Formula & Symmetry & Functional & Energy of formation [eV per atom] \\
\hline
tetragonal ZnAl2S4 & I-4 & r2SCAN+rVV10 & -1.20 \\
EuRh3C & Pm-3m & DFT-r2SCAN & -0.28 \\
trigonal CsK5Te3 & P3m1 & r2SCAN+rVV10 & -1.19 \\
monoclinic K3BP2 & C2/c & r2SCAN+rVV10 & -0.54 \\